jacobsite (manganous ferrite) (transition: Curie) was studied in PBE+U linear response, mean field, where its mean-field Curie temperature from linear-response theory equals 606 K.

Within r2SCAN linear response, mean field, KBaFe2O6 in P4/mmm (transition: Curie) is found to have a mean-field Curie temperature from linear-response theory of 931 K.

Within r2SCAN linear response, mean field, NiMn2FeO6 in R3 (transition: Curie) is found to have a mean-field Curie temperature from linear-response theory of 754 K.

Within PBE linear response, mean field, Fe7Sn in Im-3m (transition: Curie) is found to have a mean-field Curie temperature from linear-response theory of 1631 K.

CuRhF6 in R-3 (transition: Curie) was studied in PBE linear response, mean field, where its mean-field Curie temperature from linear-response theory equals 411 K.

RbMnFeS3 in C2221 (transition: Curie) was studied in r2SCAN linear response, mean field, where its mean-field Curie temperature from linear-response theory equals 1981 K.

Within r2SCAN linear response, mean field, TaCoP in Pnma (transition: Curie) is found to have a mean-field Curie temperature from linear-response theory of 414 K.

Within r2SCAN linear response, mean field, CsFeO2 in P63mc (transition: Curie) is found to have a mean-field Curie temperature from linear-response theory of 1661 K.